## YSc4GaN6 [P2/m]
r²SCAN results
mean electron mass: 0.29 electron masses

## Sr3Pb5O8 [I4mm]
TASK results
mean electron mass: 0.84 electron masses

## CSe2 [Pa-3], at 2 GPa
MS-PBEl results
mean electron mass: 1.51 electron masses

## Ga4Al3P2As5 [Imm2]
r²SCAN results
mean electron mass: 0.23 electron masses

## C13H10N4S5 [C2]
HLE16 results
remark: doubtful
mean electron mass: 2.75 electron masses

## BaSr2Mg3O6 [C2], +3% shear strain between [100] and [010]
PBEsol results
mean electron mass: 0.39 electron masses

## Zr4Rh4SbAs3 [P-43m], -2.25% uniaxial strain along [001], other dimensions held
OFR2 results
remark: doubtful
mean electron mass: 0.36 electron masses

## C6H11NO2 [Pna21], at 4 GPa
r²SCAN results
mean electron mass: 1.88 electron masses

## Nb2Ir2GaBi [I-42d]
HSE12s results
mean electron mass: 0.29 electron masses

## Al2GaPAs2 [Imm2]
LDA results
remark: doubtful: the differences between the cells may be largely numerical noise or rounding
mean electron mass: 0.32 electron masses

## LaLiCdAs2 [P3m1], +0.75% biaxial strain in the (0001) plane
HSE06 results
mean electron mass: 0.50 electron masses

## Ti3Pt2NiGe3 [P3m1]
r²SCAN results
mean electron mass: 1.97 electron masses